First-principles data

MACE-MPA-0 (machine-learned potential) gives C1 Na6 S1 (P-6m2) a formation energy from the elements of 0.12 eV atom⁻¹.
PBE gives Co2 Pd3 Sb2 (Ibam) a formation energy from the elements of -0.18 eV atom⁻¹.
PBE predicts that Zn4SSeTe2 (P3m1) has a formation energy from the elements of -0.56 eV atom⁻¹.
rev-vdW-DF2 predicts that Br1 Fe1 In1 P1 (P4mm) has a formation energy from the elements of -0.04 eV atom⁻¹.
PBEsol gives O4 S1 Sn1 (Pnma) a formation energy from the elements of -1.46 eV atom⁻¹. Experimentally, O4 S1 Sn1 (Pnma) has a formation enthalpy of -887 kJ/mol.
PBE gives ordered Ga0.5Al0.5P (Ima2) a formation energy from the elements of -0.52 eV atom⁻¹.
PET-OMat-S (machine-learned potential) predicts that La1 P2 Ru2 (I4/mmm) has a formation energy from the elements of -1.05 eV atom⁻¹.
PET-OMat-S (machine-learned potential) gives ordered HgS0.6Te0.4 (I-4m2) a formation energy from the elements of -0.12 eV atom⁻¹.
LDA gives ordered Hg0.5Zn0.5S (P3m1) a formation energy from the elements of -0.57 eV atom⁻¹.
r²SCAN gives O6 Sn1 Sr2 Ti1 (P4/mmm) (input structure in space group P4mm) a formation energy from the elements of -2.98 eV atom⁻¹.
LDA predicts that fluorite-type SnO2 has a formation energy from the elements of -1.85 eV atom⁻¹. Experimentally, SnO2 (tetragonal, P42/mnm) has a formation enthalpy of -577.63 kJ/mol (298 K).
PBE predicts that Ga1 In1 O3 (R-3c) has a formation energy from the elements of -1.53 eV atom⁻¹.
PBEsol predicts that ordered In0.2Sc0.8N (R-3m) has a formation energy from the elements of -1.62 eV atom⁻¹.
PBEsol gives MnPdTi2O6 (R3) (remark: doubtful) a formation energy from the elements of -2.18 eV atom⁻¹.
rev-vdW-DF2 gives C3 Sn2 (R-3m) (remark: doubtful: it includes the strain energy of another functional's geometry) a formation energy from the elements of 1.05 eV atom⁻¹.
PBE gives Co3 Ni2 Pd1 (P-3m1) a formation energy from the elements of 0.06 eV atom⁻¹.